DFT results

We ran r2SCAN on substitutional Pt on the Hf site at the coherent (111) twin boundary with the mirror plane on the cation layer in HfN (space group Fm3̄m, no. 225) and found that its net atomic charge of Pt from Bader analysis, site nearest the fault plane is -0.30 e, its nearest-neighbor distance of Pt on the site nearest the fault plane is 2.204 Å, its Bader charge of Pt far from the fault is -0.19 e, its shortest interatomic distance to Pt at a site far from the fault is 2.063 Å and its defect relaxation volume away from the fault, in the bulk-like region is 6.5 Å³.
We ran r2SCAN on migration of the platinum interstitial in CMo (space group P6̄m2, no. 187) and found that its net Bader charge of the Pt atom in the transition state is -0.54 e, its magnetic moment of Pt at the transition state is 0 μ_B, its transition-state relaxation volume is 23.5 Å³, its shortest Pt–C separation in the transition-state geometry is 2.04 Å and its shortest Pt–Mo separation in the transition-state geometry is 2.35 Å.
We ran r2SCAN on interstitial Pt in amorphous Ti₄₂Si₈N₅₀ (geometry-optimized from the largest cavities, site average) (remark: a learned potential made the glass) and found that its Bader charge of Pt at the saddle point of the lowest-barrier hop is -1.07 e, its Pt Bader volume in the transition state for the lowest-barrier migration hop is 26.2 Å³, its atomic magnetic moment of Pt at the saddle of the minimum-barrier hop is 0 μ_B and its closest-atom distance from Pt at the transition state of the lowest-barrier diffusion hop is 2.20 Å.
We ran r2SCAN on r2SCAN+rVV10 geometries on a surface Pt atom (bonded to H and 9 Pt, and to Si of the adsorbate; 0.2 Å above the adsorbate-free surface's top heavy atom) beside reacted SiH2I2 (split into SiH (on Pt), H (on Pt) and 2 × I (on Pt)) on bare (111)-oriented platinum surface (surface coverage 0.94 nm⁻²) (remark: other products may be lower) and found that its Q_Bader of Pt (ground state) is -0.41 e and its Bader charge on core-ionised Pt, counting the hole's positive charge is -0.28 e.
We ran r2SCAN on interstitial Pt in amorphous Al₂O₃ (charge state +3, ground-state site in each structural model, averaged over models) (remark: a learned potential made the glass) and found that its Bader partial charge of platinum is 1.17 e and its total magnetic moment is 1 μ_B.
When interstitial Pt in amorphous Cu₅₀Zr₅₀ (geometry-optimized from the largest cavities, site average) is calculated with r2SCAN (remark: a learned potential made the glass), the net Bader charge on Pt in the relaxed resting position is -1.98 e, the V_Bader(Pt) at the energy minimum is 24.8 Å³, the magnetic moment of Pt at rest is 0 μ_B and the relaxed NN distance around Pt is 2.56 Å.
When migration of the platinum interstitial in NiSi₂ (space group Fm3̄m, no. 225) is calculated with r2SCAN, the net Bader charge of the Pt atom in the transition state is -1.66 e, the magnetic moment of Pt at the transition state is 0 μ_B, the transition-state relaxation volume is 20.7 Å³, the shortest Pt–Si separation in the transition-state geometry is 2.28 Å and the shortest Pt–Ni separation in the transition-state geometry is 2.50 Å.
We ran r2SCAN on a Pt_Mo center in Mo₃Si (space group Pm3̄n, no. 223) and found that its partial charge on platinum from Bader analysis is -1.13 e, its local magnetic moment on Pt is 0 μ_B, its trace of the relaxation volume tensor is 1.2 Å³, its closest Pt-Mo contact is 2.53 Å and its closest Pt-Si contact is 2.73 Å.